Simulation summary

compound, space group, case, method, remark, result
protonolysis reaction Mo(CH2CHCH2)4(g) + HI(g) → Mo(CH2CHCH2)3I(g) + CH3CHCH2(g), -, -, transition-state theory with Eckart tunneling on PBE0-D3(BJ)//ωB97X-D3(BJ), the same calculation in ωB97M-V missed its lab check on rates, "log10 of the rate constant in cm³ molecule⁻¹ s⁻¹ (100 °C, high-pressure limit) -17.8; log10 of the rate constant in cm³ molecule⁻¹ s⁻¹ (200 °C, high-pressure limit) -16.8; log10 of the rate constant in cm³ molecule⁻¹ s⁻¹ (300 °C, high-pressure limit) -16.1; log10 of the rate constant in cm³ molecule⁻¹ s⁻¹ (400 °C, high-pressure limit) -15.6"
a-In–Ga–Zn–O with cation ratio In:Ga:Zn = 3:1:2, -, "O atom (bonded to 3 In and 1 Zn; 3.54 Å from the defect) at interstitial H (charge +1; as a hydroxyl; nearest metals In at 2.5 Å, Ga at 2.5 Å, In at 2.6 Å, In at 2.7 Å and Zn at 2.8 Å)", r²SCAN, "not checked against measurements; a learned potential made the glass; without the cell's charged background, about 0.2 eV higher per unit of positive charge; with the core hole its sign may differ", initial-state O 1s binding-energy shift (relative to its element's mean in the defect-free film) 0.21 eV; initial-state O 1s binding-energy shift (relative to the same atom without the defect) 0.00 eV
a-In–Ga–Zn–O with cation ratio In:Ga:Zn = 4:1:1, -, "In atom (bonded to 6 O; 3.68 Å from the defect) at an O vacancy (charge +2; the missing O was bonded to 4 In; nearest metals In at 2.2 Å, In at 2.4 Å, In at 2.5 Å, In at 2.7 Å and In at 3.6 Å)", r²SCAN, "such values missed their lab check, which had only other elements; a learned potential made the glass", quadrupole coupling C_Q of ¹¹⁵In -87 MHz; field-gradient asymmetry η 0.70
elementary step MoOBr2* + * → MoOBr* + Br* on Mo5Si3(110) with Si termination, -, -, harmonic transition-state theory on rev-vdW-DF2, this method missed its lab check on barriers, "log10 of the forward rate constant in s⁻¹ (200 °C) 3.0; log10 of the forward rate constant in s⁻¹ (300 °C) 4.9; log10 of the forward rate constant in s⁻¹ (400 °C) 6.1; log10 of the backward rate constant in s⁻¹ (300 °C, per site at unit coverages) 3.2"
CoSi (100), P2_13, "B20 structure, 17.5 Å slab, relaxed in the 1×1 cell, cut between atomic planes 1.28 Å apart, with Co and Si outermost on both sides, for the Co atom 2.15 Å below the outermost atom", r²SCAN, r2SCAN probably overstates the clean faces' magnetism, outward displacement from the bulk site -0.01 Å; lateral displacement from the bulk site 0.03 Å; Bader charge -0.52 e; shortest Co-Si distance 2.285 Å; atomic magnetic moment 0.48 μB
hydroxylated (-111) surface of monoclinic HfO2 with 2.3 terminal and 2.3 bridging OH groups per nm², -, "surface O atom (bonded to 3 Hf, and to Hf of the adsorbate; 1.4 Å below the adsorbate-free surface's top heavy atom) beside the adsorbed product of the step O-HfBr3* + H2O → O-HfBr2(OH)* + HBr (earlier: HfBr4 binds at O-H and loses Br as HBr), coverage = 0.76/nm2", r²SCAN on r²SCAN+rVV10 geometries, the product may have lower forms, "Bader charge of O (ground state) -1.33 e; Bader charge of O (with the core hole, counting its charge) -0.82 e"
wurtzite GaN, P63mc, "Ir on Ga's site, charge -1, spin 3/2, about C3v symmetry, nucleus: Ga with 4 N at 1.95 Å, 5.25 Å from the atom with the most spin", DD-PBE0 on HSE06 geometries, the isotropic part lacks core polarization, isotropic ⁶⁹Ga hyperfine coupling a 7.25 MHz; axial ⁶⁹Ga hyperfine coupling b (A∥ = a + 2b) 0.46 MHz
otherwise H-saturated Si(111) surface, -, "band of the symmetric Si-H stretch of SiH2 bonded to two Si (one mode per cell) at the reacting site after the step Si2H6(g) → Si2H5* + H* (at two neighbouring top atoms (bare Si and bare Si)), 1.2 nm² supercell", rev-vdW-DF2, not checked against measurements; the product may have lower forms, "infrared intensity (per cell, field normal to the surface) 2.3 km/mol"
In2O3 in non-crystalline form, -, "reaction In-O + H2S → In-SH + H-O of one molecule with one In-O bond, at one 2.32 Å bond picked for a low product, with the attacked In bonded to 5 O, and the leaving O to 4 In at angles of 90°, 105° and 135° to the bond, in the product", r²SCAN+rVV10, a learned potential made the glass; other bonds change too; the molecule falls apart with no barrier, distance from the attacked In to the leaving O 3.73 Å; distance from the attacked In to the molecule's S 2.54 Å; distance from the molecule's S to the transferred H 2.65 Å; distance from the leaving O to the transferred H 1.00 Å
P, Cmce, "A17 structure with a shortest and b longest, pulled along [100], remaining stresses zero", r²SCAN+rVV10, -, true tensile stress (at 1% tensile strain) 1.74 GPa; true tensile stress (at 2.5% tensile strain) 4.04 GPa; true tensile stress (at 5% tensile strain) 7.13 GPa; true tensile stress (at 7.5% tensile strain) 9.32 GPa; true tensile stress (at 10% tensile strain) 11.1 GPa; true tensile stress (at 12.5% tensile strain) 12.9 GPa
the aqueous cleavage of the Ge-N bond of GeF3-NH2 (a cluster model of the oxidised surface of a nitride of Ge) by OH⁻, -, "3 further explicit waters, etchant at 1 mol/L, associative path", PBE0-D3(BJ)/SMD//B3LYP-D4, "this method missed its lab check; in ωB97M-V/SMD it lies below a neighboring minimum, so is no barrier from that side", "Gibbs energy of the second transition state relative to the separated reactants (Ge-O forms, 25 °C) -57.6 kJ/mol"
GaSb (F-43m) with Hg on 3.12% of the Ga sites (5.5×10²⁰ cm⁻³), -, "periodic array of neutral dopants, at the undoped r2SCAN+rVV10 lattice, no spin-orbit coupling", TASK on r²SCAN geometries, not checked against measurements, Fermi level below the valence band edge (undoped host with as many holes in jellium) 0.272 eV
shorted Rh(110)/t-HfO2(100) (P42/nmc)/Rh(110) capacitor, -, "single-domain abrupt model, 8 cation planes, clamped to the polar phase's lattice, pseudocubic indices, fourfold axis in-plane along the polar phase's long axis, fcc Rh strained to the film", HSE06 band edges on the r²SCAN+rVV10 line-up, this method missed its lab check, electron barrier (mean of both interfaces) 2.62 eV; hole barrier (mean of both interfaces) 3.67 eV
the gas-phase oxidative addition Ir(MeCp) + GeH4 → IrH(GeH3)(MeCp), -, -, PW6B95-D3(BJ)//ωB97X-D3(BJ), the same calculation in ωB97M-V missed its lab check on transition metals' reaction enthalpies; strong spin-orbit coupling is left out, reaction enthalpy at 298 K -303.1 kJ/mol
Ta atom inserted into amorphous Ni55W45, -, "largest interstitial voids as initial sites, relaxed, arithmetic mean over sites", r²SCAN, a learned potential made the glass, Bader charge of Ta (at rest) 1.10 e; Bader volume of Ta (at rest) 13.5 Å³; magnetic moment of Ta (at rest) 0 μB; distance from Ta to its nearest atom (at rest) 2.48 Å
amorphous InZnO_x (In/Zn = 1/2), -, "24 In atoms, quenched structure 3, no defects", r²SCAN, not checked against measurements; a learned potential made the glass, standard deviation over atoms of the initial-state In 1s shift 0.25 eV; lowest initial-state In 1s binding-energy shift (relative to their mean) -0.56 eV; highest initial-state In 1s binding-energy shift (relative to their mean) 0.42 eV
"heterobilayer of ZrSSe over ZrS2, stacked AbC AcB, with atomic planes S, Zr, Se from the bottom up in the upper layer", -, "stacking written from the bottom layer up, anion sites capitalized, lattice mismatch fully accommodated by strain", LDA, not checked against measurements, valence band maximum relative to the vacuum above -5.876 eV; conduction band minimum relative to the vacuum above -5.530 eV
unpassivated (110) face of rutile-structured GeO2, -, "ordered monolayer of the carboxylic acid C5H10O2 (R-COOH → RCOO* + H*, R = butyl, H* on a surface anion), 3.74 × 10¹⁴ molecules/cm², 2 per cell", optB88-vdW on rev-vdW-DF2 geometries, not checked against measurements; sensitive to the slab's thickness, "reaction energy per molecule (from the uncoated surface and the gas, negative if favourable) -2.41 eV"
the reaction TaCl5* → TaCl4* + Cl* on Si-terminated TaSi2(10-12) precovered with 7.9 Cl per nm², -, 1.53 nm² cell, optB88-vdW//rev-vdW-DF2, "the same calculation in rev-vdW-DF2 missed its lab check on clean surfaces' barriers; the surface itself rearranges; the layer rearranges into a lower form than its reference; the layer has a lower arrangement that the search missed; the saddle has no imaginary mode on a rigid slab; counts from the reactant's rearranged layer; the top may be too high, as its layer is in a higher form than the reactant's; may include a further rebuilding of the surface", activation barrier from the adsorbed reactant 1.83 eV
metal-ferroelectric-metal stack of (111)-oriented Pca2_1 Hf0.5Zr0.5O2 and Rh(111) electrodes at zero bias, -, "6 cation planes thick, ordered alloy, fcc Rh strained to fit the film, abrupt single-domain model, polarization counted from cubic fluorite, with 1/2 O removed and 1/2 F added for each outermost cation at its top interface, polarized toward the top interface, at the interface that the polarization points away from", r²SCAN+rVV10, not checked against measurements, areal density of contacts from the film's O to the electrode's Rh 11.0 per nm²; shortest length of contacts from the film's O to the electrode's Rh 1.98 Å; mean length of contacts from the film's O to the electrode's Rh 2.19 Å; areal density of contacts from the film's Zr to the electrode's Rh 17.7 per nm²; shortest length of contacts from the film's Zr to the electrode's Rh 2.91 Å; mean length of contacts from the film's Zr to the electrode's Rh 3.44 Å
a-In–Ga–Zn–O with cation ratio In:Ga:Zn = 1:2:1, -, "O atom (bonded to 1 In and 2 Ga; to 3 Ga without the defect; 1.77 Å from the defect) at an O vacancy (charge +2; the missing O was bonded to 1 In, 2 Ga and 1 Zn; nearest metals In at 2.2 Å, Ga at 2.3 Å, Ga at 2.3 Å, Zn at 2.4 Å and Ga at 3.2 Å)", r²SCAN, such values missed their lab check; a learned potential made the glass; includes a lasting rearrangement of the glass, quadrupole coupling C_Q of ¹⁷O 5.96 MHz; field-gradient asymmetry η 0.27
GaF3(01-12) with one added GaF3 unit, -, "ligand transfer F* + SiCl2(CH3)2 → Cl* + SiFCl(CH3)2, which hands Cl to the added Ga atom (originally bonded to 6 F), 2.01 nm² cell", r²SCAN+rVV10, "this method missed its lab check on barriers; a bond has opened before the start, over an unknown barrier; a higher saddle may lie on the way; the barrier may be largely the molecule's release from another site", activation barrier (from the adsorbed state) 1.26 eV; transition-state energy (relative to the separated reactants) 0.17 eV; reverse barrier (from the adsorbed products) 0.54 eV
"acetic acid adsorbed on Cu(100), with half a layer of Cl in fourfold hollows (c(2×2))", -, "non-dissociative adsorption, θ = 0.99 nm⁻²", r²SCAN+rVV10, not checked against measurements, adsorption energy (negative if bound) -0.31 eV
a Si vacancy near the interface of Al2O3 on 4H-SiC(0001), -, "3.3 Å into the 4H-SiC from interface 1, the Si face, (0001), of 4H-SiC against Al2O3, at a site bonded to 4 C", HSE, one site in one model; this method missed its lab check, isotropic C-13 hyperfine coupling of the atom with the most spin (charge state -1) 38.2 MHz
SnF4(001), -, "reaction Sn* + 4 F* + 2 Zn(C2H5)2(g) → Sn vacancy + SnF2(C2H5)2(g) + 2 ZnF(C2H5)(g) at a top Sn atom (originally bonded to 6 F), 1.65 nm² cell", RPBE//r²SCAN+rVV10, r2SCAN+rVV10 missed its lab check on which materials etch, overall reaction energy per atom removed 0.00 eV
O_i point defect near the interface of a-HfO2 on a-In3GaZn2O8, -, "1.0 Å into the amorphous HfO2 from interface 1, bonded to 2 Hf + 1 O + 1 Zn at charge +2, bonded to 1 Hf + 1 In + 1 Zn at charge -2, Fermi level at the VBM of amorphous In3GaZn2O8, against O2 molecules", HISS, one site in one model; not checked against measurements, formation energy (charge +1) -0.92 eV; formation energy (charge 0) 0.65 eV; formation energy (charge -1) 3.22 eV; formation energy (charge -2) 4.87 eV
diffusion of the pair of substitutional Cl and a vacancy on Si sites along the (103)[010] symmetric tilt grain boundary in C11b MoSi2, -, -, RPBE, not checked against measurements, segregation energy from the same defect in bulk MoSi2 (negative if bound) -1.46 eV
clean anatase TiO2(101) surface, -, "reaction Ta(NMe2)5 → Ta(NMe2)4* + NMe2* (dissociative adsorption), surface cell area 1.16 nm²", r²SCAN+rVV10, crowded by its periodic images, Bader charge of the reacting Ti atom at the transition state 2.32 e; Bader charge of the reacting O atom at the transition state -1.24 e; Bader charge of the reacting Ta atom at the transition state 2.67 e; Bader charge of the reacting N atom at the transition state -1.17 e
"rearranged, otherwise bare β-Si3N4(0001) slab with Cl adatoms at an areal density of 12.0 nm⁻²", -, "removal of one surface atom as SiCl4(g), surface unit cell of 1.50 nm²", r²SCAN+rVV10, "not checked against measurements; a rebuilt layer, which a real surface needn't reach; an upper bound", "removal energy (at the easiest site found, with any ligands taken from the surface) 3.60 eV"
InAl3P4, P-43m, "Mo interstitial (Mo_i), alloy with ordered site occupancies", DD-RSH-CAM, a lower state may be missing; less sure for a partly filled d or f shell; this method missed its lab check, transition level above valence band (+2/+1) 0.77 eV; transition level below conduction band (+2/+1) 1.78 eV; transition level above valence band (+1/0) 1.39 eV; transition level below conduction band (+1/0) 1.16 eV
gaseous CH2FO, -, name: fluoromethoxy radical, G0W0@ωB97X-D3(BJ)//ωB97X-D3(BJ), not checked against measurements, "binding energy of occupied level 1 (counted from the highest, with levels of like energy grouped) 12.5 eV; binding energy of occupied level 2 (counted from the highest, with levels of like energy grouped) 13.0 eV; binding energy of occupied level 3 (counted from the highest, with levels of like energy grouped) 13.3 eV; binding energy of occupied level 4 (counted from the highest, with levels of like energy grouped) 14.2 eV; binding energy of occupied level 5 (counted from the highest, with levels of like energy grouped) 14.7 eV; binding energy of occupied level 6 (counted from the highest, with levels of like energy grouped) 15.4 eV"
pristine Ru(0001), -, "band of the bend of CH bonded to two C, Pt and Ru (the 8th highest in wavenumber of 8 such; 2 modes per cell) at the reacting site after the step Pt(MeCp)Me3 → C9H15Pt* + H* (Pt(MeCp)Me3 dissociates at a C-H bond of the ring's methyl), 1.0 nm² supercell", r²SCAN+rVV10, the product may have lower forms, share of the named motion in the band 67 %